Calculated properties

CdS (R3m, rhombohedral), neutral missing sulfur atom (site 3 of 3), 24-atom cell, S-rich growth conditions; MACE-MPA-0 (machine-learned potential); formation energy E_f: 2.69 eV
In6NPAs4 (Pm, monoclinic), neutral missing indium atom (site 1 of 6), 24-site supercell, all Δμ = 0 relative to the elemental phases; SOGGA11 (remark: doubtful: it includes the strain energy of another functional's geometry); formation energy E_f: 3.20 eV
Au3CuSn4 (P-3m1, trigonal), neutral missing gold atom (site 4 of 4), 48-site supercell, all Δμ = 0 relative to the elemental phases; PET-OMat-S (machine-learned potential); formation energy E_f: 0.71 eV
SrCa2YPt (P4/mmm, tetragonal), neutral missing strontium atom, 30-site supercell, all Δμ = 0 relative to the elemental phases; GGA-PBEsol; formation energy E_f: 1.06 eV
YTaO4 (Pmn2_1, orthorhombic), neutral missing yttrium atom, 24-site supercell, all Δμ = 0 relative to the elemental phases; HSE; formation energy E_f: 13.23 eV
Mg8Bi (I4/mmm), neutral Bi vacancy, 72-atom cell, Mg-rich; GGA-PBEsol; formation energy E_f: 1.19 eV
LiCaGaF6 (P312, trigonal), neutral fluorine interstitial, 27-site supercell, all Δμ = 0 relative to the elemental phases; HSE; formation energy E_f: 1.19 eV
TaWSe4 (P-6m2, hexagonal), neutral selenium-on-tungsten antisite defect, 24-site supercell, all Δμ = 0 relative to the elemental phases; r²SCAN (remark: doubtful: it includes the strain energy of another functional's geometry); formation energy E_f: 4.49 eV
Ba9Ge4O (C2/m, monoclinic), neutral germanium interstitial, 28-site supercell, all Δμ = 0 relative to the elemental phases; r²SCAN; formation energy E_f: -0.11 eV
La2Ni4AgP3 (P-4m2), neutral Ni vacancy (site 1 of 3), 30-atom cell, from the pure elements; GGA-PBEsol; formation energy E_f: 0.88 eV
Mg2RhIn3 (Pmma, orthorhombic), neutral nitrogen interstitial, 24-site supercell, all Δμ = 0 relative to the elemental phases; r2SCAN+D3(BJ)-ATM; formation energy E_f: 1.29 eV
Pd4Zn2SnGe (P4/mmm, tetragonal), neutral missing palladium atom, 32-site supercell, all Δμ = 0 relative to the elemental phases; vdW-DF2 (remark: doubtful: it includes the strain energy of another functional's geometry); formation energy E_f: -0.26 eV
Hf8C3N3S2 (P-3m1), neutral C-on-S antisite, 48-atom cell, from the pure elements; PET-OMAD-S (machine-learned potential); formation energy E_f: 2.31 eV
MgSc3Pd12 (P4/mmm, tetragonal), neutral missing palladium atom (site 3 of 5), 32-site supercell, all Δμ = 0 relative to the elemental phases; PET-OMat-S (machine-learned potential); formation energy E_f: 1.59 eV
GdFe2 (Fd-3m), neutral Fe-on-Gd antisite, 24-atom cell, Fe-rich; r²SCAN (remark: doubtful: it includes the strain energy of another functional's geometry); formation energy E_f: 0.16 eV
Ca2Ir4ZnP3 (P-4m2, tetragonal), neutral missing iridium atom (site 3 of 3), 30-site supercell, all Δμ = 0 relative to the elemental phases; r2SCAN+D3(BJ) (remark: doubtful: it includes the strain energy of another functional's geometry); formation energy E_f: 0.36 eV